Simulation summary

| Compound | Space group | System | Theory | Formation energy with Fermi level at valence band top (charge +1) [eV] | Formation energy with Fermi level at valence band top (charge 0) [eV] |
|---|---|---|---|---|---|
| cesium sodium telluride CsNaTe | P4/nmm | $\mathrm{Ba_{Cs}}$ defect, in the growth that favours it most | r2SCAN+rVV10 with HSE06 band edges | -1.67 | 1.17 |